Within HSE06, on the structure from r2SCAN+U, of the electrons alone, at long wavelengths, MgNiP2O7 [No. 5] is found to have a birefringence of 0.022 and a refractive index of 1.688.